DFT results

| compound | space group | theory | DOS at the Fermi level [per eV per atom] |
|---|---|---|---|
| Bi1 In2 Se4 | Imma | r2SCAN+rVV10 | 0.24 |
| Zr2Ti3Ni4 | P21/c | r2SCAN | 0.89 |
| Cu2 Pd8 Se1 | Immm | r2SCAN | 0.59 |
| Ta1 Te8 V3 | R-3m | r2SCAN+rVV10 | 0.51 |
| Fe1 Hf2 Ni1 | P4/mmm | r2SCAN | 0.68 |
| Cu3 Mg2 | Cmce | r2SCAN | 0.36 |
| NbMo | P4/nmm | r2SCAN | 0.57 |
| Zr2AuGa3 | Cm | r2SCAN | 0.39 |
| Pd1 Rh2 Sc4 Zn1 | R-3m | r2SCAN | 0.55 |
| Al2 Ga1 Sc8 | Immm | r2SCAN | 0.67 |
| Au1 H3 I3 S1 | Pc | r2SCAN+rVV10 | 0.068 |
| Al3 Ba5 Ga2 Sn1 | P-6m2 | r2SCAN | 0.23 |
| Ba2 O4 Pd1 | I4/mmm | r2SCAN | 0.53 |
| C1 Ga1 Y3 | Imma | r2SCAN | 0.068 |
| Sc3 Zr1 | Pmm2 | r2SCAN | 1.18 |
| Cu1 Sr1 Zn2 | R-3m | r2SCAN | 0.49 |
| Mg6PtZn5 | P2/m | r2SCAN | 0.27 |
| In3 Y5 | P6₃/mcm | r2SCAN | 1.19 |
| Li2PtAl2 | R-3m | r2SCAN | 0.24 |
| Cl12 Ta1 Tl6 | R-3 | r2SCAN+rVV10 | 0.58 |
| Sn2 Ti8 W1 | Immm | r2SCAN | 0.72 |
| Ga2 Lu1 Ni1 | Cmcm | r2SCAN | 0.33 |
| Fe1 Ni1 Sb6 | C2/m | r2SCAN | 0.003 |
| Cu3 N3 Sc2 Ti4 | C2/c | r2SCAN | 0.65 |